- silicon, Ge–Si defect pair (Ge_Si–Siᵢ): HSE06 hybrid DFT binding energy (positive if they attract) (Fermi level at the valence band's top) 0.02 eV, binding energy (positive if they attract) (Fermi level at mid-gap) 0.02 eV, binding energy (positive if they attract) (Fermi level at the conduction band's bottom) 0.06 eV, binding energy (positive if they attract) (between neutral defects) 0.09 eV
- jadeite (NaAlSi2O6) (space group C2/c), (110) surface, ending in O over AlO: r2SCAN meta-GGA surface energy 0.93 J/m²
- SrAg₂Sn₂(001) slab (space group I4/mmm, no. 139), terminated by a half layer of Sr over Sn: r2SCAN meta-GGA tensile surface stress averaged over directions 0.2 N/m
- V5Ge3 (space group P63/mcm), (10-11) surface, ending in half a plane of V over Ge, V, VGe, V, Ge, 2 V and Ge: r2SCAN meta-GGA moment within spheres of topmost atoms (V) 1.29 μB
- CaZnSbF(101) slab (space group P4/nmm, no. 129), terminated by Ca over ZnF: r2SCAN meta-GGA outer atoms move out from slab middle (Ca) -0.47 Å
- CaMg2Bi2 (space group P-3m1), interstitial Mg: r2SCAN+rVV10 with HSE06 band edges (remark: further charges may be stable) unpaired electrons (charge +2) 0.00, unpaired electrons (charge +1) 1, unpaired electrons (charge 0) 0.00
- VO₃ (space group C2/m, no. 12), O–V exchange defect, charge: 0: r2SCAN+rVV10 (remark: ends as another defect, in which an exchanged atom lies far from the site that it was given) energy to exchange two nearby atoms 1.97 eV
- BaSnGe₃O₉(101̄2) slab (space group P6̄c2, no. 188), terminated by O over 2 O and, on the other side, terminated by O over Ge: r2SCAN meta-GGA mean surface energy 1.28 J/m², mean tensile surface stress averaged over directions 0.3 N/m